DFT results

According to DFT (r2SCAN), coesite (SiO<sub>2</sub>) has a shear modulus G of 62 GPa and a Young's modulus E of 156 GPa. In experiments on it, the shear modulus is 61.6 GPa (coesite, 298 K, Voigt-Reuss-Hill average) and the Young's modulus is 157.06 GPa (coesite, 298 K, isotropic aggregate average from single-crystal elastic constants).
According to DFT (r2SCAN), chalcopyrite AgAlTe<sub>2</sub> has a lattice thermal conductivity along the most conductive direction at 300 K (BTE, r2SCAN) of 1.65 W/(m·K) and a lattice thermal conductivity enhancement on isotopic purification at 300 K (r2SCAN) of 0.35 %.
At the hybrid DFT (HSE06) level, Cu<sub>2</sub>CdSnTeSe<sub>3</sub> (space group Cm, No. 8) shows a volume per atom of 26.2 Å³ per atom.
At the Boltzmann equation in PET-MAD, on a structure that the potential relaxed and DFT didn't, with Mg's mass set to 50.9 level, MgSc<sub>2</sub>O<sub>4</sub> (space group C2/m, No. 12) (temperature: 300, mass of: Mg, mass: 50.9) shows an average κ<sub>L</sub> at 300 K (MLIP, BTE, one element's mass modified) of 10.89 W/(m·K), a largest eigenvalue of the κ<sub>l</sub> tensor at 300 K (Peierls–Boltzmann equation, machine-learned force field, mass of one species rescaled) of 12.64 W/(m·K), a smallest principal value of the MLIP-based BTE lattice thermal conductivity tensor at 300 K with the mass of one element artificially altered of 8.07 W/(m·K), a κ<sub>L</sub>,max/κ<sub>L</sub>,min at 300 K with the mass of one element altered (MLIP, BTE) of 1.57, an average κ<sub>L</sub> at 300 K without isotope scattering (MLIP, BTE, one element's mass altered) of 11.01 W/(m·K) and an average phonon linewidth-to-frequency ratio at 300 K from the Boltzmann transport equation using a machine-learned potential with the mass of one element altered of 1.87 %.
According to Boltzmann equation in r²SCAN, CaZrGeO<sub>5</sub> (space group P-1, No. 2) has a relative coherence contribution to the lattice thermal conductivity at 300 K (BTE, r2SCAN) of 20.48 %, a max-to-min anisotropy ratio of the phonon thermal conductivity at 300 K from r²SCAN BTE calculations of 1.35, a lattice thermal conductivity along the least conductive direction at 300 K (BTE, r2SCAN) of 2.32 W/(m·K), an average phonon broadening relative to mode frequency at 300 K from the BTE with the r2SCAN functional of 3.52 % and a κ<sub>l</sub>,avg at T = 300 K (r²SCAN) of 2.78 W/(m·K).
According to r²SCAN+rVV10, Zr<sub>2</sub>SeS<sub>5</sub> (space group Pm, No. 6) has a shear modulus G of 22 GPa and a Young's modulus E of 57 GPa.
According to r²SCAN+DMFT at 600 K with a fixed double counting, Mn<sub>3</sub>Fe<sub>3</sub>Ga<sub>2</sub> (space group Pmmm, No. 47) has a light transmittance τ<sub>v</sub> (metal film, thickness 10 nm, DMFT) of 23 %, a band gap in the paramagnetic state (DMFT optics) of 0.0 eV, a conductivity spectral weight from 0 to 0.5 eV in DMFT, normalised to its band-theory value of 49 %, an absorption coefficient at a wavelength of 5000 nm from dynamical mean-field theory of 26.0 per μm, a reflectance at a wavelength of 5000 nm from dynamical mean-field theory of 82 % and a solar-weighted absorptance of a smooth, flat surface from dynamical mean-field theory of 39 %.
According to hybrid DFT (HSE06), KTlCl<sub>4</sub> (space group I4<sub>1</sub>/a, No. 88) has a calculated E<sub>gap</sub> of 3.65 eV.
At the DFT (r2SCAN) level, Sr<sub>2</sub>CuGa<sub>7</sub> (space group P4mm, No. 99) shows a shear modulus G of 29 GPa and a Young's modulus E of 75 GPa.
At the DFT (r2SCAN) level, PdPt<sub>8</sub> (space group I4/mmm, No. 139) shows a volume per atom of 15.3 Å³ per atom.
At the DFT (r2SCAN) level, the (10-10) surface of TmScIn (space group P63/mmc) shows a surface energy σ of 1.31 J/m2.
At the DFT (r2SCAN) level, the (010) surface of Sr2Si3 (space group Cmcm) shows a work function Φ of 1.94 eV.